With r²SCAN+rVV10, we obtain for C17H16N2 [P-1] a formation energy per atom of 0.01 eV/atom.
With r²SCAN+rVV10, we obtain for K2 La1 P2 S7 [P2<sub>1</sub>/c] a B/G of 2.18, a speed of sound (longitudinal) of 3.72 km/s, a transverse sound velocity of 1.98 km/s, a mean acoustic wave velocity of 2.21 km/s, a characteristic Debye temperature Θ of 224 K and a minimum lattice thermal conductivity κ<sub>min</sub> of 0.49 W/mK.
Calculations on Ge1 H1 Si2 [P-3m1] with r²SCAN+rVV10 yield an atomic volume of 18.5 Å^3/atom.
Measurements on C (diamond, Fd-3m) find a hole mass of 0.75 m_e (300 K, density-of-states) and a hole mass of 0.75 m_e (Hall effective mass). With r²SCAN+rVV10, we obtain for rhombohedral C60 polymer (C) [R-3m] an effective hole mass parallel to the ab plane of 1.1 mₑ and an effective hole mass along the crystallographic c axis of 1.1 mₑ.